formula  case  method  remark  result
α-cristobalite SiO<sub>2</sub>(101) surface with 4.9 single silanol groups per nm²  band of the bend of OH bonded to Si (mixed with the Si-O stretch of OH bonded to Si; motion of the slab's own bonds; the lower in wavenumber of 2 such; 4 modes per cell) at the reacting site before the step O-MoOCl3* + NH3 → O-MoOCl2(NH2)* + HCl (earlier: MoOCl4 binds at O-H and loses Cl as HCl), 1.6 nm² supercell  rev-vdW-DF2  such values missed their lab check in r2SCAN+rVV10  intensity-weighted harmonic frequency ΣI_iω_i/ΣI_i 872 cm⁻¹
4H-SiC  vacancy–B defect pair (V<sub>C</sub>–B<sub>Si</sub>), 4H polytype, charge 0, Cs symmetry, local vibrational mode: the 2nd highest of 2, mostly of atoms other than the defect's B, in a phonon gap  RPBE at r2SCAN's lattice  its lab check passed, but had no case like this  vibrational frequency in the harmonic approximation 701 cm⁻¹